Task: estimate the r2SCAN+rVV10 result for Pnma Ni2Si(001) on P41212 SiO2(001) (remark: this method failed a lab check: work of separation).
Answer: interface separation energy 1.26 J m-2

Task: estimate the r2SCAN+rVV10 result for Cu2O(110) deposited on Cu2CdSiTe4(110).
Answer: interface separation energy 0.78 J m-2 and interface dipole potential step ΔV -0.07 eV